Calculated properties

r²SCAN with HSE06 band edges gives a H interstitial defect in ZrCu₂Na₂S₄ (C2/m) an ε(+1/0) − E_v of 0.72 eV and an E_c − ε(+1/0) of 0.01 eV.